{"formula": "zinc blende Si0.5Ge0.5", "case": "hydrogen–tin defect pair (H_i–Sn_Ge), ordered alloy phase", "xc": "r²SCAN", "remark": "Sn_Ge–H_i(+1) can rearrange into a lower defect", "metastable transition level above valence band (+1/0) [eV]": 0.31}
{"formula": "Cu2O", "sg": "Pn-3m", "case": "sodium–magnesium defect pair (Na_Cu–Mg_Cu)", "xc": "r²SCAN", "remark": "the host may rearrange around Mg_Cu–Na_Cu(0)", "metastable transition level above valence band (+1/0) [eV]": 0.62}
{"formula": "wurtzite ZnO", "sg": "P63mc", "case": "vacancy–silicon defect pair (V_O–Si_Zn)", "xc": "r²SCAN", "remark": "Si_Zn–v_O(+4) may not be converged", "metastable transition level above valence band (+4/+3) [eV]": 0.68}
{"formula": "alpha-Al2O3", "sg": "R-3c", "case": "hydrogen–lanthanum defect pair (H_i–La_Al)", "xc": "r²SCAN", "metastable transition level above valence band (+1/0) [eV]": 5.53, "metastable transition level above valence band (0/-1) [eV]": 4.06}
{"formula": "monoclinic HfO2", "sg": "P21/c", "case": "vacancy–silicon defect pair (V_O–Si_Hf)", "xc": "HSE06", "remark": "some electrons of Si_Hf–v_O(-4) may be the host's own", "metastable transition level above valence band (-3/-4) [eV]": 5.08, "metastable transition level below conduction band (-3/-4) [eV]": 0.61}
{"formula": "A-type La2O3", "case": "oxygen-site carbon (C_O)", "xc": "r²SCAN", "remark": "the host may rearrange around C_O(+6); C_O(+6) may not be converged", "metastable transition level above valence band (+6/+5) [eV]": 2.46}
{"formula": "wurtzite GaN", "sg": "P63mc", "case": "Al on Ga's site next to interstitial Ga", "xc": "HSE06", "remark": "Al_Ga–Ga_i(+3) has rearranged away from the named sites", "metastable transition level above valence band (+3/+2) [eV]": 2.48, "metastable transition level below conduction band (+3/+2) [eV]": 0.72}
{"formula": "ZnTe", "sg": "F-43m", "case": "Al on Zn's site next to interstitial H", "xc": "HSE06", "metastable transition level above valence band (+2/+1) [eV]": 0.91, "metastable transition level below conduction band (+2/+1) [eV]": 1.33}
{"formula": "InGaZnO4", "sg": "P2/m", "case": "Sn on Ga's site next to a vacancy of Ga, an ordered alloy", "xc": "HSE06", "metastable transition level above valence band (0/-1) [eV]": 1.07, "metastable transition level below conduction band (0/-1) [eV]": 1.91, "metastable transition level above valence band (-1/-2) [eV]": 1.28, "metastable transition level below conduction band (-1/-2) [eV]": 1.70}
{"formula": "cubic CdTe", "case": "vacancy–phosphorus defect pair (V_Te–P_Te)", "xc": "r²SCAN", "remark": "the host may rearrange around P_Te–v_Te(-1)", "metastable transition level above valence band (0/-1) [eV]": 0.50}
{"formula": "monoclinic Ga2O3", "case": "vacancy–nitrogen defect pair (V_Ga–N_O)", "xc": "PBE0", "remark": "N_O–v_Ga can rearrange into a lower defect", "metastable transition level above valence band (-2/-3) [eV]": 3.35}
{"formula": "zinc blende AlAs", "sg": "F-43m", "case": "arsenic-site vacancy (V_As)", "xc": "HSE06", "metastable transition level above valence band (0/-1) [eV]": 1.21, "metastable transition level below conduction band (0/-1) [eV]": 0.88}